hexagonal ordered In0.5Ga0.5Se0.5Te0.5 in P-6m2, hexagonal, Si_Ga, 25% Si-doped; PBE+D3(BJ); a-axis lattice constant 4.070 Å; cell length c 16.46 Å; mean dopant-site bond length (CN = 4) 2.564 Å; ΔV_atom/V_atom -0.379 %
triclinic ordered Cd0.5Zn0.5Te in P1, triclinic, Sb_Zn (site 2 of 2), site fraction 1/8; r²SCAN; a-axis lattice constant 4.535 Å; unit-cell parameter b 7.801 Å; cell length c 7.797 Å; mean dopant-site bond length (CN = 4) 3.077 Å; ΔV_atom/V_atom 2.494 %